DFT results

Formula  Theory  Remark  Thermochemical threshold energy at 0 K [eV]
gas-phase dissociative electron attachment e⁻ + SiI(OMe) → Si(OMe)⁻ + I  ωB97M-V//ωB97X-D3(BJ)  not checked against measurements  2.79